Simulation summary

[HSE06 on r2SCAN geometries] non-crystalline Ga-Zn oxide of metal composition Ga:Zn = 2:1, O atom (bonded to 2 Ga and 1 Zn at 1.87 to 2.08 Å) (the lower in coupling of 2 such), pristine structure from quench run 1 (remark: such values missed their lab check; a learned potential made the glass): quadrupole coupling C_Q of ¹⁷O = 3.80 MHz
[HSE06 on r2SCAN geometries] amorphous Ga-Zn oxide (Ga:Zn = 1:5), O atom (bonded to 1 Ga and 3 Zn; 2.87 Å from the defect) at interstitial H (charge -1; as a hydroxyl; nearest metals Zn at 2.4 Å, Zn at 2.4 Å, Zn at 2.6 Å, Zn at 2.6 Å and Zn at 2.7 Å) (remark: such values missed their lab check; a learned potential made the glass; metals trap two of the electrons, and in HSE06 such forms are almost never as stable as charge +1; includes a lasting rearrangement of the glass): quadrupole coupling C_Q of ¹⁷O = -1.83 MHz
[LAK on r2SCAN geometries] In-Ga-Zn oxide (amorphous, 3:1:2 metal atomic ratio), O atom (bonded to 3 In and 1 Ga; 2.73 Å from the defect) at interstitial H (charge -1; as H on metal; nearest metals In at 1.8 Å, Ga at 2.2 Å, Zn at 2.3 Å, In at 3.1 Å and In at 3.3 Å) (remark: such values missed their lab check; a learned potential made the glass; usually not the lowest form at this charge): quadrupole coupling C_Q of ¹⁷O = -3.16 MHz
[HSE06 on r2SCAN geometries] amorphous-phase InGaZnO4, O atom (bonded to 1 Ga and 2 Zn; to 2 Ga and 2 Zn without the defect; 3.08 Å from the defect) at an O vacancy holding one H (charge -1; as H on metal; the missing O was bonded to 1 Ga and 3 Zn; nearest metals Zn at 1.8 Å, Zn at 1.9 Å, Zn at 2.0 Å, Ga at 3.0 Å and In at 3.3 Å) (remark: such values missed their lab check; a learned potential made the glass; it may ionize in a larger cell; metals trap two of the electrons, and in HSE06 such forms are almost never as stable as charge +1): quadrupole coupling C_Q of ¹⁷O = 4.82 MHz
[HSE06 on r2SCAN geometries] amorphous In-Ga-Zn oxide (In:Ga:Zn = 2:1:1), O atom (bonded to 1 In, 1 Ga and 1 Zn at 1.83 to 2.12 Å), defect-free, quenched sample 5 (remark: such values missed their lab check; a learned potential made the glass): quadrupole coupling C_Q of ¹⁷O = 4.39 MHz
[LAK on r2SCAN geometries] amorphous In-Ga-Zn oxide (In:Ga:Zn = 3:1:1), O atom (bonded to 2 In and 1 Ga; 2.62 Å from the defect) at an O vacancy (charge +2; the missing O was bonded to 1 In and 2 Ga; nearest metals Ga at 2.0 Å, In at 2.1 Å, Ga at 2.3 Å, Zn at 2.7 Å and In at 3.4 Å) (remark: such values missed their lab check; a learned potential made the glass): quadrupole coupling C_Q of ¹⁷O = 3.84 MHz
[HSE06 on r2SCAN geometries] amorphous In-Ga-Zn oxide (In:Ga:Zn = 4:2:3), O atom (bonded to 3 In and 1 Ga; 3.19 Å from the defect) at an O vacancy (charge 0; the missing O was bonded to 2 In and 1 Ga; nearest metals Ga at 1.4 Å, In at 1.8 Å, In at 2.3 Å, Zn at 2.7 Å and Zn at 3.4 Å) (remark: such values missed their lab check; a learned potential made the glass): quadrupole coupling C_Q of ¹⁷O = -2.81 MHz
[LAK on r2SCAN geometries] non-crystalline Ga-Zn oxide of metal composition Ga:Zn = 1:1, O atom (bonded to 1 Ga and 2 Zn; 2.97 Å from the defect) at interstitial H (charge -1; as a hydroxyl; nearest metals Zn at 2.3 Å, Ga at 2.3 Å, Ga at 2.5 Å, Ga at 3.2 Å and Zn at 3.3 Å) (remark: such values missed their lab check; a learned potential made the glass; it may ionize in a larger cell; metals trap two of the electrons, and in HSE06 such forms are almost never as stable as charge +1; includes a lasting rearrangement of the glass; the sign means little, as η is near 1): quadrupole coupling C_Q of ¹⁷O = -3.80 MHz
[LAK on r2SCAN geometries] non-crystalline In-Ga oxide of metal composition In:Ga = 1:5, O atom (bonded to 2 In and 2 Ga; 3.11 Å from the defect) at an O vacancy holding two H (charge 0; as two H on metals; the missing O was bonded to 1 In and 3 Ga; nearest metals Ga at 2.1 Å, Ga at 2.1 Å, In at 2.3 Å, Ga at 2.8 Å and In at 3.5 Å) (remark: such values missed their lab check; a learned potential made the glass): quadrupole coupling C_Q of ¹⁷O = 3.91 MHz
[LAK on r2SCAN geometries] In-Ga-Zn oxide (amorphous, 5:1:6 metal atomic ratio), O atom (bonded to 2 In and 2 Zn; 3.76 Å from the defect) at an O vacancy holding one H (charge +1; as H on metal; the missing O was bonded to 2 In and 2 Zn; nearest metals Zn at 1.9 Å, In at 2.0 Å, In at 2.2 Å, Zn at 2.4 Å and Zn at 3.0 Å) (remark: such values missed their lab check; a learned potential made the glass; the sign means little, as η is near 1): quadrupole coupling C_Q of ¹⁷O = 2.50 MHz
[DFT (r2SCAN)] In-Ga-Zn oxide (amorphous, 1:1:4 metal atomic ratio), O atom (bonded to 4 Zn; 2.74 Å from the defect) at an O vacancy holding one H (charge -1; as H on metal; the missing O was bonded to 4 Zn; nearest metals Zn at 1.1 Å, Zn at 1.6 Å, Zn at 2.2 Å, Zn at 3.2 Å and Zn at 3.3 Å) (remark: such values missed their lab check; a learned potential made the glass; metals trap two of the electrons, and in HSE06 such forms are almost never as stable as charge +1; includes a lasting rearrangement of the glass): quadrupole coupling C_Q of ¹⁷O = 3.31 MHz, field-gradient asymmetry η = 0.53
[DFT (r2SCAN)] non-crystalline In-Ga oxide of metal composition In:Ga = 3:1, O atom (bonded to 3 In and 1 Ga at 1.86 to 2.55 Å), pristine structure from quench run 3 (remark: such values missed their lab check; a learned potential made the glass): quadrupole coupling C_Q of ¹⁷O = -2.76 MHz, field-gradient asymmetry η = 0.66